Q: What does GFN1-xTB (tight binding) give for AgCu<sub>2</sub>I<sub>4</sub> (#111)?
A: The DOS near E<sub>F</sub> (about ±0.2 eV) is 1.190 states/eV per atom, the isotropic shear modulus μ (Hill approximation) is 8.68 GPa, the Young's modulus (Voigt–Reuss–Hill average) is 22.90 GPa, the elastic stiffness c11 is 30.99 GPa, the elastic stiffness c12 is 18.97 GPa and the elastic stiffness c13 is 16.49 GPa.

Q: What does GGA-PBEsol give for MnCo<sub>2</sub>In<sub>3</sub> (#123)?
A: The DOS near E<sub>F</sub> (about ±0.2 eV) is 0.598 states/eV per atom, the DOS spin polarization near E<sub>F</sub> is -20.94 %, the isotropic shear modulus μ (Hill approximation) is 54.49 GPa, the Young's modulus (Voigt–Reuss–Hill average) is 142.1 GPa, the elastic stiffness c11 is 178.6 GPa and the elastic stiffness c12 is 81.93 GPa.

Task: estimate the HSE06 hybrid DFT result for XA-type Fe<sub>2</sub>CoSi.
Answer: DOS near E<sub>F</sub> (about ±0.2 eV) 0.604 states/eV per atom, DOS spin polarization near E<sub>F</sub> -58.10 % and maximum local spin moment 3.049 μ_B

Q: What does GGA-PBEsol give for Ti5WFe4 (P4/mmm) (at 4 GPa)?
A: The DOS near E<sub>F</sub> (about ±0.2 eV) is 0.463 states/eV per atom, the isotropic shear modulus μ (Hill approximation) is 87.08 GPa, the Young's modulus (Voigt–Reuss–Hill average) is 231.1 GPa, the elastic stiffness c11 is 370.2 GPa, the elastic stiffness c12 is 153.4 GPa and the elastic stiffness c13 is 153.2 GPa.

Q: What does r²SCAN+rVV10 give for CuZr<sub>2</sub>Sb<sub>3</sub> (#115) (+2% biaxial strain in the (001) plane)?
A: The DOS near E<sub>F</sub> (about ±0.2 eV) is 0.467 states/eV per atom, the E(ε) − E(0) is 8.805 meV/atom and the average of the two in-plane principal stresses (tension taken as positive) is 3.295 GPa.

Q: What does HSE06 hybrid DFT give for Fe<sub>3</sub>PtNi<sub>4</sub> (#12) (-4.5% biaxial strain in the (010) plane)?
A: The DOS near E<sub>F</sub> (about ±0.2 eV) is 0.249 states/eV per atom, the DOS spin polarization near E<sub>F</sub> is -25.69 % and the maximum local spin moment is 3.351 μ_B.

Q: What does r2SCAN meta-GGA give for Nb<sub>2</sub>Co<sub>7</sub> (#12) (+1.6% biaxial strain in the (100) plane)?
A: The DOS near E<sub>F</sub> (about ±0.2 eV) is 1.101 states/eV per atom, the DOS spin polarization near E<sub>F</sub> is -48.45 % and the maximum local spin moment is 1.611 μ_B.

Q: What does N12 give for CaRhCoP2 (I-4m2) (+1.5% biaxial strain in the (100) plane)?
A: The DOS near E<sub>F</sub> (about ±0.2 eV) is 0.637 states/eV per atom, the DOS spin polarization near E<sub>F</sub> is 16.18 % and the maximum local spin moment is 0.504 μ_B.

Q: What does GGA-PBEsol give for In<sub>3</sub>P<sub>2</sub>Sb (#139) (at 2 GPa)?
A: The DOS near E<sub>F</sub> (about ±0.2 eV) is 0.489 states/eV per atom.

Q: What does GGA-PBEsol give for LaCoGe (#129) (-1.5% biaxial strain in the (001) plane)?
A: The DOS near E<sub>F</sub> (about ±0.2 eV) is 0.571 states/eV per atom, the DOS spin polarization near E<sub>F</sub> is 37.66 %, the maximum local spin moment is 0.380 μ_B, the magnetocrystalline anisotropy K per atom (K > 0 for an easy axis) is -0.017 meV/atom, the E<sub>MCA</sub>/V (easy axis positive) is -0.137 MJ/m³ and the orbital moment m<sub>orb</sub> of the most strongly magnetic element is 0.016 μ_B.

Task: estimate the GGA-PBEsol result for Mn<sub>2</sub>NiIn<sub>3</sub> (#123) (+2% biaxial strain in the (110) plane).
Answer: DOS near E<sub>F</sub> (about ±0.2 eV) 0.646 states/eV per atom, DOS spin polarization near E<sub>F</sub> -21.68 %, maximum local spin moment 3.188 μ_B, E(ε) − E(0) 5.906 meV/atom and average of the two in-plane principal stresses (tension taken as positive) 3.075 GPa

Task: estimate the GGA-PBEsol result for CsCd<sub>4</sub>Bi<sub>3</sub> (#123) (+2.4% uniaxial strain along [110]).
Answer: DOS near E<sub>F</sub> (about ±0.2 eV) 0.224 states/eV per atom, E(ε) − E(0) 0.931 meV/atom and uniaxial tensile stress (negative in compression) 0.420 GPa

Task: estimate the mBEEF result for Ti<sub>3</sub>MoC<sub>3</sub>N (#160) (-2.25% biaxial strain in the (10-10) plane).
Answer: DOS near E<sub>F</sub> (about ±0.2 eV) 0.353 states/eV per atom

Task: estimate the WC result for CuInO<sub>2</sub> (#5) (on the lattice of CuGaO2).
Answer: DOS near E<sub>F</sub> (about ±0.2 eV) 0.168 states/eV per atom

Q: What does vdW-DF-cx give for Ta<sub>2</sub>Mn (#139)?
A: The DOS near E<sub>F</sub> (about ±0.2 eV) is 0.396 states/eV per atom, the average Fermi velocity is 6.255 10⁵ m/s, the isotropic shear modulus μ (Hill approximation) is 104.7 GPa, the Young's modulus (Voigt–Reuss–Hill average) is 275.6 GPa, the elastic stiffness c11 is 430.0 GPa and the elastic stiffness c12 is 149.3 GPa.

Q: What does HSE06 hybrid DFT give for VCu3 (P4/mmm)?
A: The DOS near E<sub>F</sub> (about ±0.2 eV) is 0.566 states/eV per atom and the average Fermi velocity is 4.955 10⁵ m/s.